crystal  symmetry  method  remark  result  measured
V6O7F5  No. 1  r²SCAN+U  -  shortest V–O bond length 1.84 Å; shortest V–F bond length 1.99 Å  -
LiO2  Pbca  r²SCAN  -  total magnetic moment per atom 0.00 μB/atom  -
intermetallic SrRh2Bi2  No. 11  r²SCAN  -  shortest Rh–Bi bond length 2.69 Å; shortest Sr–Rh bond length 3.19 Å  -
Y2HfIr4Ge3  P-4m2  r²SCAN  -  real part of the dielectric function at 633 nm 7.3; Im(ε) at 633 nm 15  -
NdPdSb  P63/mmc  r²SCAN  -  density of electronic states at εF 0.33 per eV per atom  -
beta-BiF3  -  r²SCAN  -  bandgap (r2SCAN, SOC not included) 5.90 eV  -
CrB6H16  No. 2  r²SCAN+rVV10 shifted to the HSE06 gap  -  n∞ 1.70; optical permittivity ε_opt 2.90; refractive index at 589 nm 1.73; Δn (long-wavelength limit) 0.074; optical anisotropy Δn (589 nm) 0.081; Abbe value 33  -
Ga2Se2S  No. 109  r²SCAN + spin-orbit coupling  -  spin splitting of the valence band 0.00 meV; conduction-band spin splitting 0.00 meV; linear spin-splitting coefficient of the conduction band 0.19 eV Å  -
HfO2  P42/nmc  HSE  -  calculated min. direct gap 6.45 eV; calculated band gap with SOC 6.37 eV; calculated direct band gap with SOC 6.44 eV  HfO2 (phase not stated): smallest direct gap 5.9 eV, band gap 5.6 eV
Li3AgU3Se8  R-3m  r²SCAN  -  n(Ag 4d) per atom summed over filled states 9.8; occupied Ag 4d band center relative to the valence band maximum -3.45 eV; n(U 6d) per atom summed over filled states 2.4; n(U 5f) per atom summed over filled states 2.9; occupied U 5f band center relative to the valence band maximum -0.89 eV; n(Se 4p) per atom summed over filled states 4.6  -
lanthanum yttrium arsenide La2YAs2  No. 127  r²SCAN  -  average on-site plus induced spin moment μs per La 0.15 μ_B; average on-site plus induced spin moment μs per Y 0.27 μ_B  -
yttrium gallium telluride Y4Ga2Te  No. 122  r²SCAN  -  ε″ (interband, 3 eV) 11; ε″ (interband, 5 eV) 8.8  -
lanthanum platinum germanide La2Pt5Ge  No. 8  r²SCAN  -  average La Bader charge 1.69 e; average Pt Bader charge -0.77 e; average Ge Bader charge 0.47 e  -
shandite-type In2Co3S2  -  r²SCAN  -  total magnetic moment per atom 0.00 μB/atom  -
cesium rubidium osmium oxide Cs3Rb2OsO6  No. 12  r²SCAN  -  density of states effective mass for electrons 3.6 m0; 300 K effective density of conduction-band states NC 1.7e+20 per cm³; energy offset of the next same-spin conduction band 0.03 eV; E_CBM(opposite spin) − E_CBM 0.19 eV; valence-band hole effective mass 7.7 m0; effective hole mass for density of states calculations 6.6 m0  -
zirconium titanium telluride ZrTi2Te4  No. 12  r²SCAN+rVV10  metallic, and in good metals electrons carry most of the heat  ratio of bulk modulus to shear modulus 1.47; speed of sound (longitudinal) 4.06 km s⁻¹; speed of sound (transverse waves) 2.42 km s⁻¹; Debye-averaged speed of sound 2.68 km s⁻¹; Debye temp. 270 K; κph,min 0.57 W/(m·K)  -
intermetallic CaNi2Al8  No. 55  r²SCAN  -  worst-axis ρ0λ 35.7 ×10⁻¹⁶ Ω m²  -
AuKGeS3  No. 14  r²SCAN+rVV10 shifted to the HSE06 gap  -  threshold energy for direct absorption of 1 per micrometer 3.22 eV; calculated onset–gap separation (E_onset − E_gap) 0.06 eV; threshold energy for direct absorption of 10 per micrometer 3.54 eV; direct contribution to the absorption coefficient at 589 nm 0.00 per μm; photovoltaic efficiency limit of a 0.5 μm film from direct optical transitions 2.6 %  -
potassium thallium zinc fluoride KTl2ZnF5  No. 71  r²SCAN  -  E(VB) − E(VB−1) 0.14 eV  -
Hf15SiO32  No. 1  r²SCAN  -  electric field gradient (EFG) Vzz at silicon nuclei 2.21 ×10²¹ V/m²; asymmetry parameter of the electric field gradient at Si 0.63  -
yttrium zirconium fluoride YZr3F15  No. 2  r²SCAN  -  shortest Zr–F bond length 1.99 Å; shortest Y–F bond length 2.22 Å  -
SrLaMgTaO6  Pc  r²SCAN  -  conduction-band effective mass 2.40 m0  -
lanthanum gallium germanide La3Ga2Ge2  No. 12  r²SCAN  -  worst-axis ρ0λ 29.8 ×10⁻¹⁶ Ω m²  -
intermetallic La2RhGa2  No. 12  r²SCAN  -  formation energy from the elements -0.76 eV per atom  -
CaCu5P2  Immm  r²SCAN  -  n(Cu 3d) per atom summed over filled states 9.7; occupied Cu 3d band center relative to the Fermi level -3.43 eV; n(P 3p) per atom summed over filled states 4.4; occupied P 3p band center relative to the Fermi level -4.45 eV  -
Cr2Ce2Si2C  No. 12  r²SCAN  -  shortest Cr–C bond length 1.92 Å; shortest Cr–Si bond length 2.50 Å; shortest Ce–C bond length 2.69 Å  -
intermetallic Ru2WAl  No. 123  r²SCAN  -  density of states at the Fermi energy including spin-orbit interaction 0.53 per eV per atom; SOC-corrected cohesive energy 6.25 eV per atom  -
monazite-type BiPO4  P21/c  r²SCAN  -  elastic stiffness C11 216 GPa; elastic stiffness C12 72.0 GPa; elastic stiffness C13 64.5 GPa; elastic stiffness C22 183 GPa; elastic stiffness C23 79.6 GPa; elastic stiffness C33 165 GPa  -
Ac2Ni2In  Cmmm  r²SCAN  -  lightness (L*) 81; CIELAB a* -1; CIE 1976 b* coordinate 3; CIELAB chroma 3  -
HgTl2SiSe4  No. 121  GW (G₀W₀@r²SCAN)  -  calculated min. direct gap 1.74 eV; renormalisation factor Z at the valence-band maximum 0.77; renormalisation factor Z at the conduction-band minimum 0.80; calculated band gap with SOC 1.51 eV; calculated direct band gap with SOC 1.51 eV  -
Ca2MnP2  Ibam  r²SCAN  -  average on-site plus induced spin moment μs per Mn 4.59 μ_B  -
Co5AuS8  F-43m  r²SCAN  -  normalized volume derivative of the magnetic moment, (V/M)(dM/dV) 1.50; bulk modulus −V(∂P/∂V) 116 GPa  -